{"formula": "SnPtS2TeSe", "sg": "C2/m", "xc": "rVV10", "volume [Å^3/atom]": 24.6}